Simulation summary

r2SCAN predicts that RbPuF5 in C2/c has an average electron effective mass of 17.00 m₀. r2SCAN gives Au5GaSn in #123 a real part of the dielectric function at 633 nm of -20 and an ε2 at 633 nm of 11. r²SCAN+rVV10 predicts that K4MnS4 in #137 has a ΔEf of -1.19 eV atom⁻¹. r²SCAN+U+rVV10 gives CoCl3F4 in P-1 a Bader partial charge averaged over Co sites of 2.01 e, a Bader partial charge averaged over Cl sites of 0.22 e and a Bader partial charge averaged over F sites of -0.67 e. GW (G0W0 from r²SCAN) gives SrYSi4N7 in #186 a calculated VBM–CBM gap of 4.79 eV. r2SCAN predicts that FeNi3B2 in Fmm2 has a ΔEf of -0.23 eV atom⁻¹. r²SCAN shifted to the HSE06 gap gives Sr2PbO4 in #55 a photon energy at which the direct absorption coefficient reaches 1 μm⁻¹ of 2.94 eV, a calculated onset energy in excess of the band gap Eg of 0.31 eV, a photon energy at which the direct absorption coefficient reaches 10 μm⁻¹ of 3.50 eV, a linear absorption coefficient (direct transitions, 589 nm) of 0.00 per μm and a photovoltaic efficiency limit of a 0.5 μm film from direct optical transitions of 4.8 %. r2SCAN predicts that YMn4Ga8 in #139 has a Ga 4p orbital occupancy per atom of 2.3 and a DOS-weighted average of E − EF over occupied Ga 4p states of -3.95 eV. r2SCAN predicts that BaLaNi2P2 in #164 has a modulus of the lanthanum nuclear quadrupole coupling e²Qq/h of 31.3 MHz, a highest NQR transition frequency for La of 6.70 MHz, a Vzz(Ni) of 4.77 ×10²¹ V/m², a ηQ(Ni) of 0.00, a modulus of the nickel nuclear quadrupole coupling e²Qq/h of 18.7 MHz and a highest NQR transition frequency for Ni of 9.33 MHz. r2SCAN predicts that CaHoCuS3 in #63 has a VB1–VB2 splitting of 0.00 eV. r2SCAN gives Dy2O2S in #164 a VB1–VB2 splitting of 0.00 eV. r2SCAN gives BeZnSi2As4 in #82 a Bader partial charge averaged over Be sites of 1.57 e, a Bader partial charge averaged over Zn sites of 0.56 e, a Bader partial charge averaged over Si sites of 1.32 e and a Bader partial charge averaged over As sites of -1.20 e. r2SCAN predicts that Ba(AsF6)F in #2 has a conduction-band effective mass at 13° to the b direction of 0.84 m₀, an electron m* at 26° relative to [1−1−1] of 1.1 m₀ and an electron m* at 23° relative to [101] of 1.3 m₀. r2SCAN predicts that CaPt3Ga4 in #123 has a Vzz(Ca) of 3.10 ×10²¹ V/m², a ηQ(Ca) of 0.00, a modulus of the calcium nuclear quadrupole coupling e²Qq/h of 3.06 MHz, a highest NQR transition frequency for Ca of 0.655 MHz, a Vzz(Ga) of 1.13 ×10²¹ V/m² and a ηQ(Ga) of 0.12. HSE06 predicts that CsVO(PO4) in #19 has a calculated smallest direct band-gap energy Eg,dir of 4.38 eV. r²SCAN+rVV10 predicts that Ca3AlP3 in #2 has a mean Bader atomic volume of calcium of 15.2 Å³, a mean Bader atomic volume of aluminum of 6.7 Å³ and a mean Bader atomic volume of phosphorus of 40.8 Å³.